First-principles data

HSE predicts that IrPt2Cu (Pmmm) (remark: without LO-TO splitting) has a highest phonon wavenumber at q = 0 (without LO–TO splitting) of 204 cm⁻¹.
GGA-PBEsol gives La5LuBi2O6 (Cm) (remark: doubtful: the gap is so narrow that the bands may be inverted) a harmonic mean of the directional hole effective masses of 0.327 mₑ.